{"compound": "La(H2PO2)3·H2O", "space_group": "P-1, No. 2", "method": "r2SCAN+rVV10", "effective hole mass for density of states calculations [m_0]": 16, "valence-band effective DOS at room temperature [cm⁻³]": 1.6e+21, "energy offset between the first and second valence bands [eV]": 0.08}
{"compound": "FePb2O2BrCl", "space_group": "Cm, No. 8", "method": "r2SCAN+U+rVV10", "effective hole mass for density of states calculations [m_0]": 15, "valence-band effective DOS at room temperature [cm⁻³]": 1.5e+21, "separation of the two highest valence bands in the VBM spin channel [eV]": 0.27}
{"compound": "ordered FeTe0.25Se0.75", "space_group": "Amm2, No. 38", "method": "r2SCAN+rVV10", "effective hole mass for density of states calculations [m_0]": 3.2, "valence-band effective DOS at room temperature [cm⁻³]": 1.4e+20, "separation of the two highest valence bands in the VBM spin channel [eV]": 0.25}
{"compound": "CuPO3", "space_group": "Pbcm", "method": "r2SCAN+rVV10", "effective hole mass for density of states calculations [m_0]": 4.1, "valence-band effective DOS at room temperature [cm⁻³]": 2.1e+20, "energy offset between the first and second valence bands [eV]": 0.06}
{"compound": "PtMn2S6", "space_group": "C2/m, No. 12", "method": "r2SCAN+rVV10", "effective hole mass for density of states calculations [m_0]": 5.2, "valence-band effective DOS at room temperature [cm⁻³]": 3e+20, "separation of the two highest valence bands in the VBM spin channel [eV]": 0.06}
{"compound": "AgC4NH3I", "space_group": "P-1, No. 2", "method": "r2SCAN+rVV10", "effective hole mass for density of states calculations [m_0]": 2.8, "valence-band effective DOS at room temperature [cm⁻³]": 1.2e+20, "energy offset between the first and second valence bands [eV]": 0.19}
{"compound": "PoSeS", "space_group": "P21/m, No. 11", "method": "r2SCAN+rVV10", "effective hole mass for density of states calculations [m_0]": 1.2, "valence-band effective DOS at room temperature [cm⁻³]": 3.5e+19, "energy offset between the first and second valence bands [eV]": 0.05}
{"compound": "Ge4Se9", "space_group": "Pca21, No. 29", "method": "r2SCAN+rVV10", "effective hole mass for density of states calculations [m_0]": 2.5, "valence-band effective DOS at room temperature [cm⁻³]": 9.8e+19, "energy offset between the first and second valence bands [eV]": 0.00}
{"compound": "C9H16DyNaO9", "space_group": "P-1, No. 2", "method": "r2SCAN+rVV10", "effective hole mass for density of states calculations [m_0]": 14, "valence-band effective DOS at room temperature [cm⁻³]": 1.3e+21, "energy offset between the first and second valence bands [eV]": 0.00}
{"compound": "MnEuI4", "space_group": "P2/m, No. 10", "method": "r2SCAN+U+rVV10", "effective hole mass for density of states calculations [m_0]": 11, "valence-band effective DOS at room temperature [cm⁻³]": 9e+20, "separation of the two highest valence bands in the VBM spin channel [eV]": 0.00}
{"compound": "C6H4Cl2N2NiO", "space_group": "P2/c, No. 13", "method": "r2SCAN+rVV10", "effective hole mass for density of states calculations [m_0]": 4.7, "valence-band effective DOS at room temperature [cm⁻³]": 2.6e+20, "separation of the two highest valence bands in the VBM spin channel [eV]": 0.28}
{"compound": "titanium trisulfide", "space_group": "P21/m, No. 11", "method": "r2SCAN+rVV10", "effective hole mass for density of states calculations [m_0]": 1.6, "valence-band effective DOS at room temperature [cm⁻³]": 5e+19, "energy offset between the first and second valence bands [eV]": 0.10}
{"compound": "C14H10CdO6", "space_group": "P2/c, No. 13", "method": "r2SCAN+rVV10", "effective hole mass for density of states calculations [m_0]": 7.1, "valence-band effective DOS at room temperature [cm⁻³]": 4.7e+20, "energy offset between the first and second valence bands [eV]": 0.00}
{"compound": "Bi2O2(TeO3)", "space_group": "Aem2", "method": "r2SCAN+rVV10", "effective hole mass for density of states calculations [m_0]": 1.8, "valence-band effective DOS at room temperature [cm⁻³]": 6.2e+19, "energy offset between the first and second valence bands [eV]": 0.22}
{"compound": "NiS6F2", "space_group": "C2/m, No. 12", "method": "r2SCAN+rVV10", "effective hole mass for density of states calculations [m_0]": 3.1, "valence-band effective DOS at room temperature [cm⁻³]": 1.3e+20, "separation of the two highest valence bands in the VBM spin channel [eV]": 0.06}
{"compound": "Tl2RbF3", "space_group": "Pmc21, No. 26", "method": "r2SCAN+rVV10", "effective hole mass for density of states calculations [m_0]": 3.2, "valence-band effective DOS at room temperature [cm⁻³]": 1.4e+20, "energy offset between the first and second valence bands [eV]": 0.28}
{"compound": "Li2Mg[B6O7(OH)6]2·2H2O", "space_group": "P-1, No. 2", "method": "r2SCAN+rVV10", "effective hole mass for density of states calculations [m_0]": 16, "valence-band effective DOS at room temperature [cm⁻³]": 1.7e+21, "energy offset between the first and second valence bands [eV]": 0.00}
{"compound": "C14H9Cu2N5S2", "space_group": "P-1, No. 2", "method": "r2SCAN+rVV10", "effective hole mass for density of states calculations [m_0]": 4.3, "valence-band effective DOS at room temperature [cm⁻³]": 2.3e+20, "energy offset between the first and second valence bands [eV]": 0.20}
{"compound": "C6H16Br4N2Pb", "space_group": "P21/c, No. 14", "method": "r2SCAN+rVV10", "effective hole mass for density of states calculations [m_0]": 1.2, "valence-band effective DOS at room temperature [cm⁻³]": 3.2e+19, "energy offset between the first and second valence bands [eV]": 0.70}
{"compound": "YNaBr4", "space_group": "P2/m, No. 10", "method": "r2SCAN+rVV10", "effective hole mass for density of states calculations [m_0]": 2.1, "valence-band effective DOS at room temperature [cm⁻³]": 7.4e+19, "energy offset between the first and second valence bands [eV]": 0.02}
{"compound": "Co5NiMgO12", "space_group": "P1, No. 1", "method": "r2SCAN+U+rVV10", "effective hole mass for density of states calculations [m_0]": 12, "valence-band effective DOS at room temperature [cm⁻³]": 1e+21, "separation of the two highest valence bands in the VBM spin channel [eV]": 0.03}
{"compound": "tellurium trioxide", "space_group": "C2/m, No. 12", "method": "r2SCAN+rVV10", "effective hole mass for density of states calculations [m_0]": 7.5, "valence-band effective DOS at room temperature [cm⁻³]": 5.1e+20, "energy offset between the first and second valence bands [eV]": 0.01}
{"compound": "Mn7Sb10O18Br8", "space_group": "P-1, No. 2", "method": "r2SCAN+U+rVV10", "effective hole mass for density of states calculations [m_0]": 7.7, "valence-band effective DOS at room temperature [cm⁻³]": 5.3e+20, "separation of the two highest valence bands in the VBM spin channel [eV]": 0.05}
{"compound": "ordered InSe0.25S0.75", "space_group": "Pmn21, No. 31", "method": "r2SCAN+rVV10", "effective hole mass for density of states calculations [m_0]": 2.2, "valence-band effective DOS at room temperature [cm⁻³]": 8e+19, "energy offset between the first and second valence bands [eV]": 0.00}
{"compound": "TcSnBr6", "space_group": "C2/m, No. 12", "method": "r2SCAN+rVV10", "effective hole mass for density of states calculations [m_0]": 2.2, "valence-band effective DOS at room temperature [cm⁻³]": 8.1e+19, "separation of the two highest valence bands in the VBM spin channel [eV]": 0.62}
{"compound": "PS2", "space_group": "C2", "method": "r2SCAN+rVV10", "effective hole mass for density of states calculations [m_0]": 2.8, "valence-band effective DOS at room temperature [cm⁻³]": 1.2e+20, "energy offset between the first and second valence bands [eV]": 0.02}
{"compound": "erbium bromide", "space_group": "C2/m, No. 12", "method": "r2SCAN+rVV10", "effective hole mass for density of states calculations [m_0]": 3.2, "valence-band effective DOS at room temperature [cm⁻³]": 1.5e+20, "energy offset between the first and second valence bands [eV]": 0.10}
{"compound": "LiNO2·H2O", "space_group": "P21/c, No. 14", "method": "r2SCAN+rVV10", "effective hole mass for density of states calculations [m_0]": 16, "valence-band effective DOS at room temperature [cm⁻³]": 1.5e+21, "energy offset between the first and second valence bands [eV]": 0.00}
{"compound": "IrBrF2", "space_group": "C2/m, No. 12", "method": "r2SCAN+rVV10", "effective hole mass for density of states calculations [m_0]": 6.3, "valence-band effective DOS at room temperature [cm⁻³]": 4e+20, "energy offset between the first and second valence bands [eV]": 0.34}
{"compound": "AgS2O6Cl2", "space_group": "P-1, No. 2", "method": "r2SCAN+rVV10", "effective hole mass for density of states calculations [m_0]": 5.8, "valence-band effective DOS at room temperature [cm⁻³]": 3.5e+20, "separation of the two highest valence bands in the VBM spin channel [eV]": 0.01}
{"compound": "CsC3N3Se3", "space_group": "C2/c, No. 15", "method": "r2SCAN+rVV10", "effective hole mass for density of states calculations [m_0]": 6.9, "valence-band effective DOS at room temperature [cm⁻³]": 4.5e+20, "energy offset between the first and second valence bands [eV]": 0.00}
{"compound": "BaAu2F12", "space_group": "P1", "method": "r2SCAN+rVV10", "effective hole mass for density of states calculations [m_0]": 7.7, "valence-band effective DOS at room temperature [cm⁻³]": 5.4e+20, "energy offset between the first and second valence bands [eV]": 0.09}